With r2SCAN, we obtain for La4Mg3Co2 (P2/m) a shear modulus G of 16.5 GPa, a Young's modulus of 42.9 GPa, a Poisson's coefficient ν of 0.30, a calculated density of 5.02 g/cm^3, a modulus of hydrostatic compression of 35.6 GPa and a universal anisotropy index A^U of 1.4.
With r2SCAN, we obtain for Tl2ZnPu3O12 (C2/m) an electron effective mass m_n* (density of states) of 6.8 m₀, an electron effective density of states (Nc) at 300 K of 4.4e+20 cm⁻³, an energy separation to the next conduction band of the same spin of 0.04 eV, an effective hole mass of 6.8 m₀, a valence band DOS mass of 7.2 m₀ and a N_v at 300 K of 4.9e+20 cm⁻³.
Calculations on Eu2BN2I (P21/m) with r2SCAN yield a Eu 5d orbital occupancy per atom of 1.0, a Eu 5d-band center vs. VBM (occupied states) of -4.92 eV, a Eu 4f orbital occupancy per atom of 6.9, a Eu 4f-band center vs. VBM (occupied states) of -0.23 eV, a B 2p orbital occupancy per atom of 1.4 and a B 2p-band center vs. VBM (occupied states) of -5.48 eV.
With r2SCAN, we obtain for the 99Ru Mössbauer spectrum of TaRuAs (P-6m2) a Ru isomer shift δ (vs. Ru metal) of -0.30 mm/s, a signed quadrupole coupling constant (QCC) of Ru of 0.08 mm/s, a zz component of the Ru electric-field-gradient tensor in its principal axis system of 1.00 ×10²¹ V/m² and an electric field gradient asymmetry η at the ruthenium nucleus of 0.00.
With r2SCAN, we obtain for TiW2Mn (P4/nmm) a shear modulus G of 99.8 GPa, a Young's modulus of 265 GPa, a Poisson's coefficient ν of 0.33, a calculated density of 13.4 g/cm^3, a modulus of hydrostatic compression of 254 GPa and a universal anisotropy index A^U of 0.15.
With r²SCAN+rVV10, we obtain for La2SbTe (Pmmn) a shear modulus G of 31.7 GPa, a Young's modulus of 80.6 GPa, a Poisson's coefficient ν of 0.27, a calculated density of 6.38 g/cm^3, a modulus of hydrostatic compression of 58.9 GPa and a universal anisotropy index A^U of 2.3.
With r²SCAN+rVV10, we obtain for MgXe2 (P4/nmm) a reflectance (λ = 450 nm) of 45 %, a reflectance (λ = 550 nm) of 57 %, a reflectance (λ = 633 nm) of 59 % and a reflectance (λ = 650 nm) of 59 %.
With r²SCAN+rVV10, we obtain for Y4CSb2 (I4/mmm) a total magnetic moment per atom of 0.15 μB per atom.